{"compound": "TiWO5", "space_group": "I4mm", "method": "r2SCAN meta-GGA", "computed smallest direct gap [eV]": 1.057}
{"compound": "ordered MgBr₁.₅Cl₀.₅", "system": "atomically thin sheet", "method": "PBE0@PBE", "computed band gap [eV]": 5.52}
{"compound": "MnAl2O4", "space_group": "Fd-3m", "system": "on the lattice of MnV2O4", "method": "SCAN", "net magnetic moment [μB/atom]": 0.71}
{"compound": "MnNiP₂S₆", "space_group": "C2", "method": "vdW-DF-cx", "net magnetic moment [μB/atom]": 0.30}
{"compound": "BaPbSn2O6", "space_group": "P4/mmm", "method": "DFT (PBE)", "remark": "doubtful", "hole mass (harmonic mean over directions) [m_e]": 1.191}
{"compound": "MnP-type PdGe", "space_group": "Pnma", "system": "-2.25% uniaxial strain along [001], other dimensions held", "method": "DFT (PBE)", "mean distance to the nearest neighbour [Å]": 2.514, "shortest distance from Ge to its first shell of neighbours [Å]": 2.514, "longest distance from Ge to its first shell of neighbours [Å]": 2.973}
{"compound": "ordered FeS₀.₂₅Te₀.₇₅", "space_group": "Pmm2", "system": "ε_biax = -1% in the (100) plane", "method": "r2SCAN meta-GGA", "net magnetic moment [μB/atom]": 1.22}
{"compound": "ordered Ga₁.₅Al₀.₅S₃", "space_group": "R3", "method": "r2SCAN meta-GGA", "formation energy [eV/atom]": -0.78}